First-principles data

non-crystalline InGaZnO4 formed by cooling at 270 kelvin per picosecond, Zn atom (bonded to 4 O; 3.02 Å from the defect) at interstitial H (charge -1; as a hydroxyl; nearest metals Ga at 2.3 Å, Ga at 2.6 Å, In at 2.9 Å, Ga at 2.9 Å and Zn at 3.0 Å); r2SCAN (remark: not checked against measurements; a learned potential made the glass; metals trap two of the electrons, and in HSE06 such forms are almost never as stable as charge +1; includes a lasting rearrangement of the glass; without the cell's charged background, about 0.2 eV higher per unit of positive charge; with the core hole its sign may differ); initial-state Zn 1s core-level shift (CLS) from the mean Zn binding energy in the defect-free film -0.19 eV; change in the atom's initial-state Zn 1s binding energy on introducing the defect -0.34 eV